revPBE gives CsCl-type AuLi (Pm-3m) a DOS within ~0.2 eV of E<sub>F</sub> of 0.242 states/eV per atom.
DFT (PBE) gives Al (Fm-3m) (+2% biaxial strain in the (001) plane) a DOS within ~0.2 eV of E<sub>F</sub> of 0.394 states/eV per atom, a mean carrier speed at the Fermi energy of 15.19 10⁵ m/s and an average in-plane stress (σ<sub>xx</sub> + σ<sub>yy</sub>)/2 (tensile > 0) of 2.847 GPa.